Computed values

Hg4PTe2Br in Pmm2, no. 25 by PET-MAD-S 1.6 (machine-learned potential) => formation energy -0.20 eV per atom
BaMnGe in P4/nmm, no. 129 by LDA (remark: doubtful: it includes the strain energy of another functional's geometry) => formation energy -0.14 eV per atom
Ruddlesden-Popper Sr2ZrO4 by GGA-PBEsol => formation energy -3.21 eV per atom
MnFePtCo9 in P3m1, no. 156 by GGA-PBEsol => formation energy 0.05 eV per atom
HgZnSe2 in P3m1 by optB88-vdW (remark: doubtful: it includes the strain energy of another functional's geometry) => formation energy -0.39 eV per atom
Sr2ZrPbO6 in P4/mmm, no. 123 by GGA-PBE => formation energy -2.44 eV per atom
PdPtGe2 in Pmn21 by LDA (remark: doubtful: it includes the strain energy of another functional's geometry) => formation energy -0.52 eV per atom
MgGeO2 in P4mm by rev-vdW-DF2 => formation energy -1.82 eV per atom
LaCo2C2 in I4/mmm, no. 139 by GGA-PBE (remark: doubtful: it includes the strain energy of another functional's geometry) => formation energy -0.21 eV per atom
ordered Na0.5K1.5S in Fd-3m, no. 227 by LDA => formation energy -0.98 eV per atom
W3P in I-42m, no. 121 by GGA-PBEsol => formation energy -0.19 eV per atom
HfWV2Si4 in Pm by GGA-PBEsol => formation energy -0.42 eV per atom
LiHN2O6 in R32, no. 155 by SevenNet-0 (machine-learned potential) (remark: doubtful: it includes the strain energy of another functional's geometry) => formation energy 0.89 eV per atom
ordered Na0.75Rb0.25F in Cmmm, no. 65 by LDA (remark: doubtful: it includes the strain energy of another functional's geometry) => formation energy -2.78 eV per atom
SbTe4 in P4/mcc, no. 124 by GGA-PBE => formation energy 0.07 eV per atom
Ba2NiWS6 in Fm-3m, no. 225 by GGA-PBEsol => formation energy -1.04 eV per atom
Al6N5As in R32, no. 155 by r2SCAN+rVV10 => formation energy -0.82 eV per atom
PbCaHf2O6 in P4/mmm, no. 123 by MACE-MPA-0+D3(BJ) (machine-learned potential) => formation energy -3.12 eV per atom
orthorhombic chromium orthovanadate in Cmcm, no. 63 by SCAN (remark: not the ground state; doubtful: it includes the strain energy of another functional's geometry) => formation energy -2.61 eV per atom
TiMo2SnSe8 in C2/m by SevenNet-0 (machine-learned potential) => formation energy -0.66 eV per atom
BaAlGeH in P3m1, no. 156 by GGA-PBEsol => formation energy -0.58 eV per atom
Sn3Se2Te in Immm, no. 71 by LDA (remark: doubtful: it includes the strain energy of another functional's geometry) => formation energy -0.36 eV per atom
ordered Zn0.25Hg0.75Te in P-43m, no. 215 by LDA => formation energy -0.20 eV per atom
ScPb2NbO6 in Pmm2, no. 25 by GGA-PBE => formation energy -2.29 eV per atom
CuGaAsBr in I212121, no. 24 by rSCAN (remark: doubtful: it includes the strain energy of another functional's geometry) => formation energy -0.31 eV per atom
rock-salt NaCl by r²SCAN => formation energy -2.09 eV per atom; vs lab value: formation enthalpy -411.15 kJ/mol (298.15 K)
TaP (tantalum phosphide) in P-62m, no. 189 by PW91 (remark: doubtful: it includes the strain energy of another functional's geometry) => formation energy -0.37 eV per atom
CaAu2ZrS4 in Pc, no. 7 by GGA-PBE (remark: doubtful: it includes the strain energy of another functional's geometry) => formation energy -1.00 eV per atom
ordered WSnSe1.5Te2.5 in P3m1, no. 156 by rev-vdW-DF2 => formation energy -0.06 eV per atom
MgZnO2 in P-4m2 by GGA-PBEsol => formation energy -2.05 eV per atom
B4N3As in P-6m2, no. 187 by PBE+D3(BJ) => formation energy 0.26 eV per atom
ordered PbZr0.5Ti0.5O3 in P4/mmm, no. 123 by GGA-PBEsol => formation energy -2.45 eV per atom